DFT results

Q: What does r2SCAN+rVV10 give for A15 IrTi3?
A: The spin magnetic moment of Ti is 0.33 μ_B.

Task: estimate the MS2 result for LiO4Ti2 spinel.
Answer: spin magnetic moment of Ti 0.21 μ_B

Q: What does revTPSS give for RhTi in P4/mmm?
A: The spin magnetic moment of Ti is 0.00 μ_B.

Q: What does PBEsol with its own U and V give for Ti4O7 in P-1 (on the r2SCAN+U structure)?
A: The spin magnetic moment of Ti is 0.70 μ_B.

Task: estimate the r2SCAN+D3 result for TiOCl (titanium(III) oxide chloride) in Pmmn.
Answer: spin magnetic moment of Ti 0.64 μ_B